Calculated properties

Cu2GaAlO4 (Pnnm) was studied in PET-OMAD-S (machine-learned potential) (remark: without LO-TO splitting), where its ω_max(Γ) equals 766 cm⁻¹.

LuAu4 (I4/mmm) (in the LaAu4 lattice) was studied in PET-OMAD-S (machine-learned potential) (remark: without LO-TO splitting), where its ω_max(Γ) equals 165 cm⁻¹.